DFT results

According to rev-vdW-DF2, nickel hydride (Fm-3m) has a nearest-neighbour H-H distance of 2.621 Å, a d_min(H-Ni) of 1.854 Å and a nearest-neighbour Ni-Ni distance of 2.621 Å.

According to rev-vdW-DF2, tetragonal titanium hydride has a nearest-neighbour H-H distance of 2.095 Å, a d_min(H-Ti) of 1.909 Å and a nearest-neighbour Ti-Ti distance of 3.079 Å.